DFT results

We ran r2SCAN on Sc2ZrRh5Ge2 (P4/mbm) and found that its unscreened plasma energy of free electrons is 3.82 eV, its least unscreened plasma energy over polarisations is 1.58 eV, its lowest plasmon is 14.17 eV, its sunlight absorbed by an opaque piece is 44 %, its daylight through a 10 nm film is 26 % and its width of hyperbolic range is 0.00 eV.

We ran HSE06 on Ag2MnAuBr6 (R3, #146) and found that its theoretical gap of one spin is 3.20 eV.

When Ta5V5Si6 (Amm2) is calculated with r2SCAN, the volume is 14.3 Å³/atom.

We ran r2SCAN on CaLaPd10 (Pmmm, #47) and found that its colour CIELAB (L*) is 82, its colour CIELAB (a*) is -1, its colour CIELAB (b*) is 5 and its colour CIELAB (C*) is 5.

We ran r2SCAN+rVV10 on BiHgTeI (P3m1, #156) and found that its electron effective mass is 0.28 m_e.

When ordered Cs1.5Rb0.5ZnGe (Pm, #6) is calculated with r2SCAN, the energy above hull is 1 meV/atom, the cohesive energy is 1.88 eV/atom and the density is 4.18 g/cm³.

When BeGa2Te4 (I-4, #82) is calculated with HSE06, the theoretical band gap is 1.58 eV.

When Rb3Ca2H7 (I4/mmm) is calculated with r2SCAN, the electron mass (in the ab plane) is 0.57 m_e and the electron mass (along c) is 21 m_e.